{"compound": "tetragonal RuCoSi2", "space_group": "P4/mmm", "system": "+1.5% biaxial strain in the (001) plane", "method": "DFT (PBEsol)", "average DOS within approximately ±0.2 eV of the Fermi level [states/eV per atom]": 0.463, "elastic strain energy [meV/atom]": 7.692, "average in-plane normal stress (+ tensile, − compressive) [GPa]": 7.153}
{"compound": "rhombohedral SnBiSbSe4", "space_group": "R3m", "system": "+2% uniaxial strain along [0001], other dimensions held", "method": "r2SCAN meta-GGA", "average DOS within approximately ±0.2 eV of the Fermi level [states/eV per atom]": 0.392, "elastic strain energy [meV/atom]": 0.981, "uniaxial stress (tension positive) [GPa]": 0.540}
{"compound": "TiTa3Nb2C3", "space_group": "Cm", "system": "+2% biaxial strain in the (001) plane", "method": "DFT (PBEsol)", "average DOS within approximately ±0.2 eV of the Fermi level [states/eV per atom]": 0.468, "elastic strain energy [meV/atom]": 14.49, "average in-plane normal stress (+ tensile, − compressive) [GPa]": 8.336}
{"compound": "Ru2CoAgAl4", "space_group": "R-3m", "method": "PW91", "average DOS within approximately ±0.2 eV of the Fermi level [states/eV per atom]": 0.422}
{"compound": "monoclinic PdWS2Se2", "space_group": "P2/m", "method": "r²SCAN+rVV10", "average DOS within approximately ±0.2 eV of the Fermi level [states/eV per atom]": 0.552}
{"compound": "rhombohedral Co3Ag3Sn2", "space_group": "R3m", "method": "DFT-LDA", "average DOS within approximately ±0.2 eV of the Fermi level [states/eV per atom]": 0.929, "spin polarisation in the vicinity of the Fermi level [%]": -48.99, "maximum local spin moment [μB]": 1.406}
{"compound": "tetragonal Ti2CS2", "space_group": "I4/mmm", "system": "at 8 GPa", "method": "r2SCAN meta-GGA", "remark": "doubtful", "average DOS within approximately ±0.2 eV of the Fermi level [states/eV per atom]": 0.266}
{"compound": "trigonal Ga3AlN2As2", "space_group": "P3m1", "system": "at 7.5 GPa", "method": "DFT (PBE)", "average DOS within approximately ±0.2 eV of the Fermi level [states/eV per atom]": 0.136}
{"compound": "tetragonal CaCoNiAs2", "space_group": "I-4m2", "system": "+2% biaxial strain in the (110) plane", "method": "DFT (PBE)", "average DOS within approximately ±0.2 eV of the Fermi level [states/eV per atom]": 0.728, "spin polarisation in the vicinity of the Fermi level [%]": -28.45, "maximum local spin moment [μB]": 0.709}
{"compound": "tetragonal La3Ni2B2N3", "space_group": "I4/mmm", "system": "+1.2% biaxial strain in the (001) plane", "method": "rSCAN", "average DOS within approximately ±0.2 eV of the Fermi level [states/eV per atom]": 0.332}
{"compound": "tetragonal Fe2PtNi5", "space_group": "P4/mmm", "system": "+1% uniaxial strain along [001]", "method": "DFT-LDA", "average DOS within approximately ±0.2 eV of the Fermi level [states/eV per atom]": 0.892, "spin polarisation in the vicinity of the Fermi level [%]": -58.89, "maximum local spin moment [μB]": 2.803}
{"compound": "Ag", "space_group": "Fm-3m", "system": "+3% uniaxial strain along [110], other dimensions held", "method": "SCC-DFTB (tight binding)", "average DOS within approximately ±0.2 eV of the Fermi level [states/eV per atom]": 0.346, "⟨vF⟩ [10⁵ m/s]": 11.53, "elastic strain energy [meV/atom]": 5.342, "uniaxial stress (tension positive) [GPa]": 3.220}
{"compound": "cubic TiCoMoAl", "space_group": "F-43m", "system": "on the lattice of TiWMoAl", "method": "LDA (VWN)", "average DOS within approximately ±0.2 eV of the Fermi level [states/eV per atom]": 1.259, "spin polarisation in the vicinity of the Fermi level [%]": -13.86, "maximum local spin moment [μB]": 1.402}
{"compound": "CsCl-type MgAu", "method": "DFT-LDA", "average DOS within approximately ±0.2 eV of the Fermi level [states/eV per atom]": 0.272, "⟨vF⟩ [10⁵ m/s]": 13.07}
{"compound": "monoclinic Ta4Ru2N3", "space_group": "C2/m", "system": "+1.5% biaxial strain in the (001) plane, other dimensions held", "method": "r2SCAN meta-GGA", "average DOS within approximately ±0.2 eV of the Fermi level [states/eV per atom]": 0.559, "elastic strain energy [meV/atom]": 10.56, "average in-plane normal stress (+ tensile, − compressive) [GPa]": 8.878}
{"compound": "orthorhombic FeCoPtNi", "space_group": "Pmmm", "system": "+1.5% biaxial strain in the (001) plane, other dimensions held", "method": "DFT (PBE)", "average DOS within approximately ±0.2 eV of the Fermi level [states/eV per atom]": 0.776, "⟨vF⟩ [10⁵ m/s]": 3.289, "spin polarisation in the vicinity of the Fermi level [%]": -58.00, "maximum local spin moment [μB]": 3.011, "elastic strain energy [meV/atom]": 6.801, "average in-plane normal stress (+ tensile, − compressive) [GPa]": 6.504}